Simulation summary

With HSE, we obtain for YPt2Zn3 [Imm2] (with the lattice vectors of YPt2Au3) a calculated energy gap of 0.00 eV.